compound & symmetry & functional & result \\
\hline
CaZn$_{3}$V$_{4}$O$_{12}$ & P$\bar{1}$ & r²SCAN+U & Pugh's ratio B/G 2.10; speed of longitudinal sound waves 8.22 km/s; shear wave velocity 4.44 km/s; average speed of sound 4.95 km/s; θ$_{D}$ 686 K; minimum phonon thermal conductivity 2.1 W/m-K \\
LaCo2Zn3 & Pmma & DFT-r2SCAN & plasma energy 2.11 eV; Fermi-surface rms average of v$_{F}$ 2.52 ×10⁵ m/s; ρ·λ 31.7 ×10⁻¹⁶ Ω m²; lowest Drude plasma frequency 1.76 eV; maximum Drude plasma frequency 2.65 eV; ρ × λ (best axis) 23.5 ×10⁻¹⁶ Ω m² \\
Ba5IrSb2 & Pnma & r²SCAN+rVV10 & E$_{f}$ -0.94 eV per atom \\
MgZnGa4 & Pmmm & DFT-r2SCAN & ε$_{1}$ at 633 nm -46; imaginary part of the dielectric function at 633 nm 31 \\
Cs$_{2}$Sc$_{2}$Sb$_{2}$O$_{7}$ & P$\bar{3}$m1 & DFT-r2SCAN & magnitude of e²qQ/h at the Sc site 0.341 MHz; maximum scandium nuclear quadrupole resonance (NQR) frequency 0.073 MHz; V$_{zz}$(Sb) -33.1 ×10²¹ V/m²; η$_{Q}$(Sb) 0.00; magnitude of e²qQ/h at the Sb site 435 MHz; maximum antimony nuclear quadrupole resonance (NQR) frequency 130 MHz \\
LuNiP & P6$_{3}$/mmc & DFT-r2SCAN & mean imaginary part of the interband dielectric function from 800 to 2500 nm 16 \\
CoPt$_{6}$Ge & Fmmm & DFT-r2SCAN & per-atom electron population of the occupied Ge(4p) states 2.8; centroid of the occupied Ge 4p PDOS (E$_{F}$ = 0) -5.25 eV \\
Ba$_{2}$PdCu & P2$_{1}$/m & DFT-r2SCAN & reflectance trough wavelength 510 nm; reflectivity at the dip 40 % \\
Ru$_{2}$Al$_{3}$ & I4/mmm & DFT-r2SCAN & C$_{abs}$/V of a small sphere in water (400–700 nm) 11 μm²/μm³; C$_{abs}$/V of a small sphere in water (700–1350 nm) 9.0 μm²/μm³ \\
La$_{3}$CdAlS$_{7}$ & P6$_{3}$ & r²SCAN+SOC & valence-band spin splitting 80 meV; valence-band spin-splitting coefficient α 0.45 eV Å; spin-orbit-induced spin splitting in the conduction band 0.00 meV \\
RuV$_{2}$Te$_{6}$ & C2/c & r²SCAN+rVV10 & mean Ru Bader volume 17.4 Å³; mean V Bader volume 11.7 Å³; mean Te Bader volume 36.1 Å³ \\
Cs$_{3}$Tl$_{3}$PbI$_{8}$ & R$\bar{3}$m & r²SCAN+rVV10 & volume 50.8 Å3/atom \\